Simulation summary

Within r2SCAN meta-GGA, NiRh$_8$ [I4/mmm] is found to have a C$_{11}$ of 485 GPa, a C$_{12}$ of 132 GPa, a C$_{13}$ of 199 GPa, a C$_{33}$ of 417 GPa, a C$_{44}$ of 178 GPa and a C$_{66}$ of 109 GPa.
V$_2$CrGa$_2$ [C2/m] was studied in r2SCAN meta-GGA, where its average volume of vanadium atoms by Bader partitioning equals 12.2 Å^3, its average volume of chromium atoms by Bader partitioning equals 12.9 Å^3 and its average volume of gallium atoms by Bader partitioning equals 16.6 Å^3.
Within r2SCAN meta-GGA, MnAl3 [P42/mnm] is found to have a highest spin moment in any atom-centred sphere of 1.95 μB, an average spin splitting within 1 eV below the valence band maximum of 0.088 eV, a mean spin splitting ⟨ΔE$_s$⟩ of the empty bands (lowest 1 eV) of 0.072 eV, a largest transport spin polarization of 7 % and an energy of the most stable non-altermagnetic spin configuration with respect to the most stable altermagnetic one of 33 meV per magnetic atom.
Li3CuFe2O6 [C2/m] was studied in r2SCAN+U, where its volume per atom equals 8.9 Å³ per atom.
Pd$_4$PtCu$_4$ [I4/mmm] was studied in r2SCAN meta-GGA, where its modulus of rigidity (G) equals 55.0 GPa, its Young's modulus equals 150 GPa, its Poisson's ratio equals 0.36, its density ρ equals 11.9 g/cm³, its bulk modulus under hydrostatic loading equals 182 GPa and its universal anisotropic index equals 1.4.
Within r2SCAN meta-GGA, La$_2$Pt$_4$AgAl$_3$ [P$\bar{4}$m2] is found to have a Pt–Al nearest-neighbor distance of 2.49 angstrom, a Pt–Ag nearest-neighbor distance of 2.72 angstrom and a La–Pt nearest-neighbor distance of 3.17 angstrom.
Within r2SCAN meta-GGA, D019 Ti$_3$Ga [P6$_3$/mmc] is found to have a g(E$_F$) of 0.60 per eV per atom.
Within r2SCAN+rVV10, Y$_4$SbAsTe$_2$ [P2/m] is found to have a real relative permittivity (n² − k²) at 633 nm of 6.0 and an imaginary part of the dielectric function at 633 nm of 4.4.
Within r2SCAN+U, YCr$_2$O$_6$ [P$\bar{3}$1m] is found to have a calculated VBM-to-CBM gap of the insulating spin channel of 3.80 eV.
Zr$_3$Co$_8$Ga [R3m] was studied in r2SCAN meta-GGA, where its d(log moment)/d(log volume) equals 1.67 and its bulk modulus under hydrostatic loading equals 163 GPa.
Rb$_2$Tl$_2$CdBr$_6$ [C2/m] was studied in r2SCAN+rVV10, where its hole mass along the b-axis equals 0.83 mₑ, its m$_h$* (15° from c*) equals 0.87 mₑ and its hole eff. mass (15° from a) equals 1.9 mₑ.
Within r2SCAN meta-GGA, W$_5$Sb$_4$ [I4/m] is found to have a W–Sb nearest-neighbor distance of 2.70 angstrom and a shortest W–W distance of 2.81 angstrom.
Within r2SCAN meta-GGA, NaLiPbO$_3$ [C2/m] is found to have a calculated smallest direct band-gap energy E$_g$,dir of 2.07 eV and a calculated band-gap energy (incl. SOC) of 1.96 eV.
Within r2SCAN meta-GGA, SrPtCuAs$_2$ [P4/nmm] is found to have a reflectance at a wavelength of 450 nm of 29 %, a reflectance at a wavelength of 550 nm of 32 %, a reflectance at a wavelength of 633 nm of 49 % and a reflectance at a wavelength of 650 nm of 52 %.
La$_2$RhPtZn$_4$ [Amm2] was studied in r2SCAN meta-GGA, where its product of resistivity and electron mean free path along the least favourable axis equals 24.6 ×10⁻¹⁶ Ω m².
Within r2SCAN+rVV10, La$_4$SiTe$_3$ [P2/c] is found to have a g(E$_F$) of 0.43 per eV per atom.
Gd$_2$WO$_6$ [P2/c] was studied in r2SCAN shifted to the HSE06 gap, where its refractive index n$_b$ at 589 nm equals 2.15, its RI at 589 nm (vibration direction 45° from a) equals 2.15 and its principal refractive index at 589 nm (axis inclined 31° to c) equals 2.24.
Gd$_2$Cu$_2$O$_2$SeS [P4mm] was studied in HSE06 hybrid DFT, where its calculated energy gap equals 2.53 eV.
Within r2SCAN meta-GGA, Mn$_3$Pd$_{12}$Al [P4/mmm] is found to have a ΔE$_f$ of -0.42 eV/atom.
NiCrN2 [I-42d] was studied in r2SCAN meta-GGA, where its n(Ni 3d) per atom summed over filled states equals 8.4, its Ni 3d-band center vs. E$_F$ (occupied states) equals -2.65 eV, its n(Cr 3d) per atom summed over filled states equals 4.4, its Cr 3d-band center vs. E$_F$ (occupied states) equals -3.37 eV, its n(N 2p) per atom summed over filled states equals 4.2 and its N 2p-band center vs. E$_F$ (occupied states) equals -4.97 eV.
Sc$_2$Fe$_5$C$_4$ [Fmmm] was studied in r2SCAN meta-GGA, where its ΔE$_f$ equals -0.05 eV/atom.
K$_2$Au$_2$NpSe$_4$ [C2/m] was studied in r2SCAN+rVV10, where its ΔE$_f$ equals -1.07 eV/atom.
Within HSE06 hybrid DFT, Sr$_3$CrSb$_2$O$_9$ [P$\bar{3}$m1] is found to have a calculated energy gap of 0.00 eV.
Fr$_3$PdF$_5$ [P4/mbm] was studied in HSE06 hybrid DFT, where its calculated smallest direct band-gap energy E$_g$,dir equals 4.72 eV, its calculated band-gap energy (incl. SOC) equals 4.55 eV and its calculated direct band gap with SOC equals 4.58 eV.
Ti$_6$Sn$_2$S [P$\bar{6}$2m] was studied in r2SCAN meta-GGA, where its calculated band-gap energy (incl. SOC) equals 0.00 eV.
Within r2SCAN+rVV10, Fr$_2$U$_3$S$_6$ [C2/m] is found to have a zz component of the Fr electric-field-gradient tensor in its principal axis system of -31.3 ×10²¹ V/m² and an asymmetry parameter of the electric field gradient at Fr of 0.00.
nickel(IV) oxide [P6$_3$/mmc] was studied in r2SCAN+U+rVV10, where its average volume of nickel atoms by Bader partitioning equals 6.7 Å^3 and its average volume of oxygen atoms by Bader partitioning equals 12.6 Å^3.
Within r2SCAN+rVV10, Ca$_3$GeAs$_4$ [Pnma] is found to have a ΔE$_f$ of -0.91 eV/atom.
Within r2SCAN meta-GGA, SrCo4Ga8 [I4/mmm] is found to have a g(E$_F$) of 0.41 per eV per atom.
Within r2SCAN meta-GGA, Ba$_3$Ir$_4$Si$_{16}$ [I4/mmm] is found to have a g(E$_F$) of 0.56 per eV per atom.
Within r2SCAN meta-GGA, Zr6CN5 [C2/m] is found to have an unscreened intraband plasma energy of 6.24 eV, a smallest principal Drude plasma energy ħω_p of 5.72 eV, an energy of the lowest-lying plasmon of 2.84 eV, a width Δ(ħω) of the transparency band above the plasmon of 0.00 eV, a localized surface plasmon resonance quality factor −ε$_1$/ε$_2$ at 633 nm of 6.2 and a solar absorptance at zero transmittance of 19 %.
Within r2SCAN+rVV10, PaSe2BrCl [P-1] is found to have a n(Pa 6d) per atom summed over filled states of 2.4, a n(Pa 5f) per atom summed over filled states of 1.8, a centre of gravity of the occupied Pa 5f states with respect to the top of the valence band of -1.52 eV, a n(Se 4p) per atom summed over filled states of 4.1, a centre of gravity of the occupied Se 4p states with respect to the top of the valence band of -3.54 eV and a n(Br 4p) per atom summed over filled states of 5.2.